Computed values

formula, symmetry, theory, lattice contribution to the a-axis thermal conductivity at 300 K (HSE06 + BTE) [W/m·K], phononic thermal conductivity κph parallel to the crystallographic b axis at 300 K from the BTE at the HSE06 level [W/m·K], HSE06 lattice thermal conductivity κ_lat in the c direction at 300 K from the phonon Boltzmann equation [W/m·K], cutoff MFP giving half of the total lattice thermal conductivity at 300 K by the BTE with the HSE06 hybrid functional [nm], "average isotopically pure lattice thermal conductivity at 300 K (BTE, HSE06) [W/m·K]", "relative contribution of four-phonon processes to the scattering of heat-carrying modes at 300 K, from the Boltzmann transport equation with HSE06 [%]"
kyawthuite (BiSbO4), C2/c, HSE06, 8.15, 6.47, 9.52, 31.4, 7.72, 9.7
NbO(AsO4), P4/n, HSE06, 9.80, 9.80, 4.45, 29.9, 8.03, 8.1
Zn2GeSiAs4, No. 82, HSE06, 19.16, 19.16, 19.33, 253.8, 19.86, 8.6
Ga4GeSb2Te, No. 121, HSE06, 13.48, 13.48, 12.01, 127.1, 13.28, 10.0
Mg2Te3O8, No. 15, HSE06, 2.96, 2.32, 3.09, 24.1, 2.76, 7.2
AlInP2, No. 115, HSE06, 44.06, 44.06, 30.36, 346.5, 39.60, 7.5
Lu2BaO4, No. 63, HSE06, 9.25, 5.95, 5.63, 25.0, 6.96, 6.9
In2CuSe3I, No. 8, HSE06, 2.05, 3.61, 1.74, 52.0, 2.46, 19.0